Computed values

GAM run on Mg3AsCl3 (space group No. 6) finished: mean electron mass = 0.31 electron masses
PBEsol run on Ga5Al2Sb7 (space group No. 119) finished: mean electron mass = 0.02 electron masses
TASK run on Li3AsS3Te (space group No. 160) finished: mean electron mass = 0.81 electron masses
r²SCAN run on KAgC2N2 (space group No. 166), uniaxial [1-100] strain of -3%, laterally clamped (remark: doubtful) finished: mean electron mass = 0.76 electron masses